With rev-vdW-DF2, we obtain for a SiCl$_{2}$CH$_{3}$ surface species on C54-TiSi$_{2}$(131) with Si and Ti in the outermost layer (axis lengths a < b < c) (remark: some starts fell apart, so it may be short-lived) a minimum adsorbate–surface Si–Ti distance of 2.56 angstrom, a shortest Si-Si bond length at the adsorbate/surface interface of 2.84 angstrom, a minimum adsorbate–surface Cl–Ti distance of 2.40 angstrom, a C–H bond length in the adsorbate of 1.10 angstrom, a C–Si bond length in the adsorbate of 1.88 angstrom and a length of the longest Si-Cl bond within the adsorbed species of 2.40 angstrom.